crystal & case & functional & remark & result \\
\hline
C_i near the interface of nitrided SiO$_2$ with polar-face 4H-SiC & 1.2 Å into the amorphous SiO2 from interface 1, the Si face, (0001), of 4H-SiC against nitrided SiO2, bonded to 1 C + 1 H at charge +2, bonded to 1 C + 1 H + 2 Si at charge -2 & TASK & one site in one model; the defect moves or rebonds away from this site; the same calculation in HSE06 missed its lab check & effective Hubbard correlation energy U of the defect at charge 0 2.35 eV; effective Hubbard correlation energy U of the defect at charge -1 -0.31 eV \\
Ge vacancy defect near the (001) Ge/HfO$_2$ interface & 7.5 Å into the germanium beneath its HfO$_2$-covered top (001) surface (interface 1), position bonded to 4 Ge & DFT-r2SCAN & one site in one model; not converged with the cell's size; an unsure charge correction; the same calculation in HSE06 missed its lab check & effective Hubbard correlation energy U of the defect at charge -3 0.28 eV \\
interstitial H near the interface of orthorhombic Hf0.5Zr0.5O2(100) on amorphous Al2O3 & 0.1 Å into the amorphous Al2O3 from interface 1, bonded to 1 O at charge +1, bonded to 2 Al at charge -1 & DFT-HSE06 & one site in one model; the H stays a proton, with its electrons on the stack's own atoms; its depth differs with its charge; this method missed its lab check & effective Hubbard correlation energy U of the defect at charge 0 -2.15 eV \\
O vacancy near the interface of HfO2/SiO2 on Si(001) (model 2) & a-HfO$_2$, 3.1 Å from interface 3 = 2nd SiO$_2$/HfO$_2$ interface, 3×Hf coordination & TASK & one site in one model; a nearby site is lower; a lower state of another sort isn't counted; includes a wider rearrangement of the stack; not converged with the cell's size; a lower structure may be missing; the same calculation in HSE06 missed its lab check & effective Hubbard correlation energy U of the defect at charge +1 -0.31 eV \\
O vacancy near the amorphous HfO$_2$/amorphous In$_2$O$_3$ interface & layer: amorphous HfO$_2$, distance from interface 1: 5.4 Å, bonded atoms: 2 Hf & DFT-r2SCAN & one site in one model; a nearby site is lower; a lower state of another sort isn't counted; not converged with the cell's size; a lower structure may be missing; the same calculation in HSE06 missed its lab check & effective Hubbard correlation energy U of the defect at charge +1 -0.68 eV \\
interstitial H atom close to the interface of amorphous HfO$_2$ with single-layer WSe$_2$ & 0.3 Å inside 1L WSe$_2$ from interface #1, 1 O neighbours at charge +1, 1 Hf neighbours at charge -1 & HISS & one site in one model; the same calculation in HSE06 missed its lab check & effective Hubbard correlation energy U of the defect at charge 0 -3.57 eV \\
interstitial O near the Al$_2$O$_3$/Al$_{0.25}$Ga$_{0.75}$N(0001) interface & 3.8 Å from interface 1 into the amorphous Al$_2$O$_3$, Ga-polar (0001) Al$_{0.25}$Ga$_{0.75}$N/Al$_2$O$_3$, 2 Al + 1 O neighbours in charge state 0, 3 Al in charge state -2 & TASK & one site in one model; the same calculation in HSE06 missed its lab check & effective Hubbard correlation energy U of the defect at charge -1 0.00 eV \\
Ga vacancy near the Al$_2$O$_3$/Ga-terminated GaAs(001) interface & 0.8 Å from interface 1 toward the GaAs bulk, top cation-terminated (001) GaAs/Al$_2$O$_3$ boundary, bonds to 2 As + 2 O & HISS & one site in one model; includes a wider rearrangement of the stack; not converged with the cell's size; the same calculation in HSE06 missed its lab check & effective Hubbard correlation energy U of the defect at charge 0 -0.35 eV \\